First-principles data

* wurtzite AlN with Ca on 16.7% of the cation sites and Hf on 16.7% of the cation sites, (0001) film at +2% biaxial strain, one quasi-random Al32Ca8Hf8N48 cell: GGA-PBEsol (remark: the same calculation in r2SCAN+rVV10 missed its lab check) optical permittivity perpendicular to c 5.45, optical permittivity along c 5.71
* wurtzite ZnO with Ca on 16.7% of the cation sites, stress-free, one quasi-random Zn40Ca8O48 cell: r²SCAN+rVV10 (remark: this method missed its lab check) optical permittivity perpendicular to c 4.06, optical permittivity along c 4.10
* wurtzite GaN with Sc on 50% of the cation sites, (0001) film at -1% biaxial strain, one quasi-random Ga24Sc24N48 cell: r²SCAN (remark: the same calculation in r2SCAN+rVV10 missed its lab check) optical permittivity perpendicular to c 5.82, optical permittivity along c 6.05
* wurtzite GaN doped with 33.3% Sc on the cation sites, (0001)-oriented film at -2% biaxial strain, single Ga32Sc16N48 special quasirandom structure: r²SCAN+rVV10 (remark: this method missed its lab check) optical permittivity perpendicular to c 5.69, optical permittivity along c 5.89
* wurtzite AlN doped with 16.7% Y on the cation sites, (0001)-oriented film at +1% biaxial strain, single Al40Y8N48 special quasirandom structure: GGA-PBEsol (remark: the same calculation in r2SCAN+rVV10 missed its lab check) optical permittivity perpendicular to c 5.16, optical permittivity along c 5.33
* wurtzite AlN with 16.7% Mg and 16.7% Zr on the cation sublattice, (0001)-oriented film at 0% biaxial strain, single Al32Mg8Zr8N48 special quasirandom structure: r²SCAN+rVV10 (remark: this method missed its lab check) optical permittivity perpendicular to c 4.93, optical permittivity along c 5.15
* wurtzite ZnO with 8.33% Na and 8.33% Y on the cation sublattice, zero external stress, random alloy modelled by one Zn40Na4Y4O48 SQS: GGA-PBEsol (remark: the same calculation in r2SCAN+rVV10 missed its lab check) optical permittivity perpendicular to c 4.75, optical permittivity along c 4.79
* wurtzite AlN with 8.33% Ca and 8.33% Si on the cation sublattice, (0001)-oriented film at 0% biaxial strain, single Al40Ca4Si4N48 special quasirandom structure: GGA-PBEsol (remark: the same calculation in r2SCAN+rVV10 missed its lab check) optical permittivity perpendicular to c 4.73, optical permittivity along c 4.94
* wurtzite Al0.83Sc0.17N doped with 8.33% In on the cation sites, zero external stress, random alloy modelled by one Al36Sc8In4N48 SQS: HSE (remark: the same calculation in r2SCAN+rVV10 missed its lab check) optical permittivity perpendicular to c 4.60, optical permittivity along c 4.81
* wurtzite Al0.67Sc0.33N doped with 8.33% Ga on the cation sites, zero external stress, random alloy modelled by one Al28Sc16Ga4N48 SQS: GGA-PBEsol (remark: the same calculation in r2SCAN+rVV10 missed its lab check) optical permittivity perpendicular to c 5.50, optical permittivity along c 5.81
* anion-substituted WZ Al0.67Sc0.33N ([As] = 4.17% of anions), zero external stress, random alloy modelled by one Al32Sc16N46As2 SQS: GGA-PBEsol (remark: the same calculation in r2SCAN+rVV10 missed its lab check) optical permittivity perpendicular to c 5.70, optical permittivity along c 6.20
* Zn0.67Mg0.33O (wurtzite), Ti content 2.08% of cation sites, compensating cation vacancies 2.08% of cation sites, zero external stress, random alloy modelled by one Zn30Mg16TiO48 SQS: LDA (remark: the same calculation in r2SCAN+rVV10 missed its lab check) optical permittivity perpendicular to c 3.98, optical permittivity along c 4.08
* wurtzite Al0.67Sc0.33N with Ca on 2.08% of the cation sites and Si on 2.08% of the cation sites, stress-free, one quasi-random Al30Sc16SiCaN48 cell: LDA (remark: the same calculation in r2SCAN+rVV10 missed its lab check) optical permittivity perpendicular to c 5.39, optical permittivity along c 5.68
* wurtzite GaN with Zr on 12.5% of the cation sites and compensating vacancies on 4.17% of the cation sites, stress-free, one quasi-random Ga40Zr6N48 cell: r²SCAN+rVV10 (remark: this method missed its lab check) optical permittivity perpendicular to c 5.71, optical permittivity along c 5.84
* wurtzite GaN doped with 50% Gd on the cation sites, zero external stress, random alloy modelled by one Ga24Gd24N48 SQS: r²SCAN (remark: the same calculation in r2SCAN+rVV10 missed its lab check) optical permittivity perpendicular to c 6.33, optical permittivity along c 6.43
* wurtzite GaN doped with 33.3% In on the cation sites, (0001)-oriented film at 0% biaxial strain, single Ga32In16N48 special quasirandom structure: r²SCAN (remark: the same calculation in r2SCAN+rVV10 missed its lab check) optical permittivity perpendicular to c 6.14, optical permittivity along c 6.33